Si(111) with one H on each top Si atom, etch step (*Si)SiF3 → *SiF + SiF2(g) (SiF2 leaving; once the site has reacted with 2 HF), periodic surface cell, 1.15 nm² in area; transition-state theory on rev-vdW-DF2//r2SCAN+rVV10 (remark: r2SCAN+rVV10 missed its lab check on barriers); log10 of the rate constant of crossing the barrier in s⁻¹ (25 °C) -21.5; log10 of the rate constant of crossing the barrier in s⁻¹ (250 °C) -6.4; log10 of the rate constant of crossing the barrier in s⁻¹ (600 °C) 1.6
otherwise H-covered Si0.5Ge0.5(001)-2×1, strained to the lattice of Si (−2.0%), reaction Cl* + H* → HCl(g) (recombinative desorption) at the two atoms of one dimer (Ge-Cl and Ge-H), 2.36 nm² cell; transition-state theory on HSE06-D3(BJ)//r2SCAN+rVV10 (remark: r2SCAN+rVV10 missed its lab check on barriers; one random arrangement of the alloy; the products lie above the transition state); log10 of the rate constant of crossing the barrier in s⁻¹ (400 °C) -0.1; log10 of the rate constant of crossing the barrier in s⁻¹ (600 °C) 3.0; log10 of the rate constant of crossing the barrier in s⁻¹ (800 °C) 4.9; log10 of the rate constant of crossing the barrier in s⁻¹ (1000 °C) 6.2
hydroxylated α-cristobalite SiO₂(101) with 4.9 single silanols per nm², reaction O-SiH2(NHtBu)* → O-SiH2(NH2)* + Me2C=CH2 (alkene elimination; following O-H* + SiH2(NHtBu)2 → O-SiH2(NHtBu)* + tBuNH2; the grafted Si is bonded to one O of the surface), slab model with a 1.63 nm² lateral cell; transition-state theory on ωB97M-V//r2SCAN+rVV10 (remark: not checked against measurements); log10 of the rate constant of crossing the barrier in s⁻¹ (100 °C) -14.6; log10 of the rate constant of crossing the barrier in s⁻¹ (200 °C) -8.7; log10 of the rate constant of crossing the barrier in s⁻¹ (300 °C) -4.9; log10 of the rate constant of crossing the barrier in s⁻¹ (400 °C) -2.1